Computed values

| crystal | case | functional | remark | result |
|---|---|---|---|---|
| phosphosilicate glass with one P to eight Si (modelled as Si32P4O74) | reaction P=O + H2 → P(H)-OH of one molecule with one P=O bond, at one 1.45 Å bond picked as typical, with the attacked P bonded to O at 1.45, O at 1.57, O at 1.58 and O at 1.58 Å, and the double bond's O to 1 P | r2SCAN+rVV10 | the glass is a bond-switching model | zero-point correction to the energy of the molecule beside the bond before it reacts (relative to the free gas and the empty glass) 0.08 eV; zero-point correction to the transition-state energy (relative to the free gas and the empty glass) 0.14 eV; zero-point correction to the reaction energy (from the free gas and the empty glass) 0.32 eV |
| CH<sub>2</sub>-bridged OSG (SiCOH) with CH<sub>2</sub> at 25% of the bridging sites (modeled as Si<sub>32</sub>C<sub>16</sub>O<sub>48</sub>H<sub>32</sub>) | reaction Si-O + CH3OH → Si-OCH3 + H-O of one molecule with one Si-O bond, at a typical Si–O–Si linkage of 133°, breaking bond 1.62 Å, target Si bonded to 3 O and 1 C, leaving O to 2 Si | r2SCAN+rVV10 | the glass is a bond-switching model | zero-point correction to the energy of the molecule beside the bond before it reacts (relative to the free gas and the empty glass) 0.05 eV; zero-point correction to the reaction energy (from the free gas and the empty glass) 0.09 eV |
| amorphous-phase HfAl<sub>2</sub>O<sub>5</sub> | reaction Hf-O + NH3 → Hf-NH2 + H-O of one molecule with one Hf-O bond, at one 1.95 Å bond in a linkage with Hf–O–Al angle 161°, chosen for a low saddle-point energy, nearest neighbours 6 O for the attacked Hf and 1 Al plus 1 Hf for the leaving O | r2SCAN+rVV10 | a learned potential made the glass; other bonds change too; includes a lasting rearrangement of the glass | zero-point correction to the energy of the molecule beside the bond before it reacts (relative to the free gas and the empty glass) 0.14 eV |